compound	space group	case	method	calculated widest gap near the Fermi level [eV]	calculated gap between filled and empty levels [eV]
monoclinic ZrTiN2O	Cc, monoclinic	neutral Ti antisite on the Zr site, 30-site supercell	HSE06+D3(BJ)-ATM	2.751	2.751